Simulation summary

| Compound | Symmetry | Functional | Reflectivity at 450 nm [%] | Reflectivity at 550 nm [%] | Reflectivity at 633 nm [%] | Reflectivity at 650 nm [%] |
|---|---|---|---|---|---|---|
| Mg$_2$Pd$_8$Bi | C2/m | r2SCAN | 55 | 59 | 62 | 62 |
| Sc$_2$Cu$_2$Bi | P4/mbm | r2SCAN | 56 | 52 | 50 | 51 |